First-principles data

formula; symmetry; method; result
HfZrSnN; P-6m2, No. 187; PBEsol; "elastic stiffness constant C33 266.4 GPa; elastic stiffness constant C44 95.83 GPa; Poisson's ratio from the Hill-averaged bulk and shear moduli 0.278; longitudinal wave velocity of the polycrystalline aggregate 5.115 km s⁻¹; transverse elastic wave velocity in the polycrystal 2.837 km s⁻¹; Debye temperature Θ_D from the average sound velocity 368.8 K"
TaZrCN; P6₃mc, No. 186; PBEsol; "elastic stiffness constant C33 588.5 GPa; elastic stiffness constant C44 160.5 GPa; Poisson's ratio from the Hill-averaged bulk and shear moduli 0.254; longitudinal wave velocity of the polycrystalline aggregate 6.923 km s⁻¹; transverse elastic wave velocity in the polycrystal 3.978 km s⁻¹; Debye temperature Θ_D from the average sound velocity 580.2 K"
LiYSSe; R3m, No. 160; PBEsol; "elastic stiffness constant C33 71.71 GPa; elastic stiffness constant C44 22.14 GPa; Poisson's ratio from the Hill-averaged bulk and shear moduli 0.249; longitudinal wave velocity of the polycrystalline aggregate 4.612 km s⁻¹; transverse elastic wave velocity in the polycrystal 2.666 km s⁻¹; Debye temperature Θ_D from the average sound velocity 320.0 K"
magnesium hafnate; R-3, No. 148; PBEsol; "elastic stiffness constant C33 230.3 GPa; elastic stiffness constant C44 71.14 GPa; Poisson's ratio from the Hill-averaged bulk and shear moduli 0.286; longitudinal wave velocity of the polycrystalline aggregate 5.952 km s⁻¹; transverse elastic wave velocity in the polycrystal 3.257 km s⁻¹; Debye temperature Θ_D from the average sound velocity 480.1 K"
Ca₂IrPt₃; R-3m, No. 166; HSE06; "elastic stiffness constant C33 291.6 GPa; elastic stiffness constant C44 71.32 GPa; Poisson's ratio from the Hill-averaged bulk and shear moduli 0.286; longitudinal wave velocity of the polycrystalline aggregate 4.462 km s⁻¹; transverse elastic wave velocity in the polycrystal 2.441 km s⁻¹; Debye temperature Θ_D from the average sound velocity 307.1 K"
Ca₃Cd₂Cu₂As₄; P-3m1, No. 164; PBEsol; "elastic stiffness constant C33 84.42 GPa; elastic stiffness constant C44 35.76 GPa; Poisson's ratio from the Hill-averaged bulk and shear moduli 0.239; longitudinal wave velocity of the polycrystalline aggregate 4.583 km s⁻¹; transverse elastic wave velocity in the polycrystal 2.683 km s⁻¹; Debye temperature Θ_D from the average sound velocity 321.1 K"
HfVW; P4/nmm, No. 129; PBEsol; "elastic stiffness constant C33 226.8 GPa; elastic stiffness constant C44 28.57 GPa; direction-averaged Drude plasma frequency 5.167 eV; in-plane Drude plasma frequency 5.709 eV; free-carrier plasma energy in the c direction 3.861 eV; (ρλ)_avg over directions 7.354 10⁻¹⁶ Ω m²"
Ba₃CdN₂O; P4/mmm, No. 123; PBEsol; "elastic stiffness constant C33 158.2 GPa; elastic stiffness constant C44 23.88 GPa; Poisson's ratio from the Hill-averaged bulk and shear moduli 0.284; longitudinal wave velocity of the polycrystalline aggregate 4.144 km s⁻¹; transverse elastic wave velocity in the polycrystal 2.275 km s⁻¹; Debye temperature Θ_D from the average sound velocity 267.8 K"
LaCaNi4In2; P-6m2; PBEsol; "elastic stiffness constant C33 69.58 GPa; elastic stiffness constant C44 22.14 GPa; Poisson's ratio from the Hill-averaged bulk and shear moduli 0.301; longitudinal wave velocity of the polycrystalline aggregate 3.818 km s⁻¹; transverse elastic wave velocity in the polycrystal 2.036 km s⁻¹; Debye temperature Θ_D from the average sound velocity 252.8 K"
HfNiSi₂; P4/nmm, No. 129; HSE06; "elastic stiffness constant C33 207.7 GPa; elastic stiffness constant C44 124.5 GPa; Poisson's ratio from the Hill-averaged bulk and shear moduli 0.241; longitudinal wave velocity of the polycrystalline aggregate 5.705 km s⁻¹; transverse elastic wave velocity in the polycrystal 3.331 km s⁻¹; Debye temperature Θ_D from the average sound velocity 448.2 K"
ordered MoSe₁.₅Te₀.₅; P-6m2, No. 187; HSE06+D3(BJ); "elastic stiffness constant C33 90.38 GPa; elastic stiffness constant C44 34.37 GPa; Poisson's ratio from the Hill-averaged bulk and shear moduli 0.186"
LuZr₃In₂; P-3m1, No. 164; PBEsol; "elastic stiffness constant C33 170.9 GPa; elastic stiffness constant C44 43.24 GPa; Poisson's ratio from the Hill-averaged bulk and shear moduli 0.290; longitudinal wave velocity of the polycrystalline aggregate 4.302 km s⁻¹; transverse elastic wave velocity in the polycrystal 2.338 km s⁻¹; Debye temperature Θ_D from the average sound velocity 275.6 K"
Cs₂Ca₂SbBi; P4mm, No. 99; PBEsol; "elastic stiffness constant C33 27.13 GPa; elastic stiffness constant C44 5.60 GPa; Poisson's ratio from the Hill-averaged bulk and shear moduli 0.282; longitudinal wave velocity of the polycrystalline aggregate 2.600 km s⁻¹; transverse elastic wave velocity in the polycrystal 1.433 km s⁻¹; Debye temperature Θ_D from the average sound velocity 136.0 K"
Zr₄AuAg; P4/mmm, No. 123; PBEsol; "elastic stiffness constant C33 149.7 GPa; elastic stiffness constant C44 70.96 GPa; direction-averaged Drude plasma frequency 3.728 eV; in-plane Drude plasma frequency 3.566 eV; free-carrier plasma energy in the c direction 4.032 eV; (ρλ)_avg over directions 17.33 10⁻¹⁶ Ω m²"
Ru3Al2Sn; P-3m1; PBEsol; "elastic stiffness constant C33 369.0 GPa; elastic stiffness constant C44 102.6 GPa; Poisson's ratio from the Hill-averaged bulk and shear moduli 0.288; longitudinal wave velocity of the polycrystalline aggregate 6.207 km s⁻¹; transverse elastic wave velocity in the polycrystal 3.387 km s⁻¹; Debye temperature Θ_D from the average sound velocity 464.3 K"
Ba₄LiZn₃Ge₄; I-42m, No. 121; PBEsol; "elastic stiffness constant C33 42.25 GPa; elastic stiffness constant C44 17.53 GPa; Poisson's ratio from the Hill-averaged bulk and shear moduli 0.228; longitudinal wave velocity of the polycrystalline aggregate 3.288 km s⁻¹; transverse elastic wave velocity in the polycrystal 1.951 km s⁻¹; Debye temperature Θ_D from the average sound velocity 218.3 K"
V₃NbRu₂; P4/mmm, No. 123; PBEsol; "elastic stiffness constant C33 377.6 GPa; elastic stiffness constant C44 64.49 GPa; direction-averaged Drude plasma frequency 4.335 eV; in-plane Drude plasma frequency 4.488 eV; free-carrier plasma energy in the c direction 4.013 eV; (ρλ)_avg over directions 9.242 10⁻¹⁶ Ω m²"
MgBeSbH; P3m1; PBEsol; "elastic stiffness constant C33 96.85 GPa; elastic stiffness constant C44 25.77 GPa; Poisson's ratio from the Hill-averaged bulk and shear moduli 0.312; longitudinal wave velocity of the polycrystalline aggregate 4.666 km s⁻¹; transverse elastic wave velocity in the polycrystal 2.439 km s⁻¹; Debye temperature Θ_D from the average sound velocity 328.1 K"
SrSn₂; P-3m1, No. 164; vdW-DF2; "elastic stiffness constant C33 39.71 GPa; elastic stiffness constant C44 20.00 GPa; Poisson's ratio from the Hill-averaged bulk and shear moduli 0.274; longitudinal wave velocity of the polycrystalline aggregate 3.273 km s⁻¹; transverse elastic wave velocity in the polycrystal 1.825 km s⁻¹; Debye temperature Θ_D from the average sound velocity 181.5 K"
HfTi₂AlB; P4/mmm, No. 123; HSE06; "elastic stiffness constant C33 354.8 GPa; elastic stiffness constant C44 87.26 GPa; Poisson's ratio from the Hill-averaged bulk and shear moduli 0.186; longitudinal wave velocity of the polycrystalline aggregate 6.766 km s⁻¹; transverse elastic wave velocity in the polycrystal 4.200 km s⁻¹; Debye temperature Θ_D from the average sound velocity 542.3 K"
Zr4In3; P6/mmm; HSE03; "elastic stiffness constant C33 198.5 GPa; elastic stiffness constant C44 72.57 GPa; Poisson's ratio from the Hill-averaged bulk and shear moduli 0.204; longitudinal wave velocity of the polycrystalline aggregate 5.196 km s⁻¹; transverse elastic wave velocity in the polycrystal 3.167 km s⁻¹; Debye temperature Θ_D from the average sound velocity 371.1 K"
MgThI₆; P-31m, No. 162; BEEF-vdW; "elastic stiffness constant C33 37.05 GPa; elastic stiffness constant C44 2.12 GPa; Poisson's ratio from the Hill-averaged bulk and shear moduli 0.265"
TiTaNbRu₃; P4mm, No. 99; PBEsol; "elastic stiffness constant C33 341.2 GPa; elastic stiffness constant C44 87.55 GPa; direction-averaged Drude plasma frequency 4.682 eV; in-plane Drude plasma frequency 4.792 eV; free-carrier plasma energy in the c direction 4.456 eV; (ρλ)_avg over directions 9.055 10⁻¹⁶ Ω m²"
Ti2VAg; P42/mmc; PBEsol; "elastic stiffness constant C33 294.5 GPa; elastic stiffness constant C44 62.16 GPa; Poisson's ratio from the Hill-averaged bulk and shear moduli 0.295; longitudinal wave velocity of the polycrystalline aggregate 5.960 km s⁻¹; transverse elastic wave velocity in the polycrystal 3.216 km s⁻¹; Debye temperature Θ_D from the average sound velocity 429.9 K"